Computed values

HSE06 gives monoclinic CsRbLi4Cl6 in C2/m, #12 an average distance between Rb and its 8 nearest neighbours of 3.463 angstrom and an average distance between Cs and its 8 nearest neighbours of 3.494 angstrom.